Simulation summary

| Compound | Case | Theory | Vacuum potential energy step change from the unmodified surface, relative to the deep-slab potential [eV] |
|---|---|---|---|
| α-quartz SiO2(0001) with initially 9.7 Q2 silanols (OH groups) per nm², after 0.7 HCl per nm² have adsorbed | 1.44 nm² slab cell | rev-vdW-DF2//r2SCAN+rVV10 | 0.13 |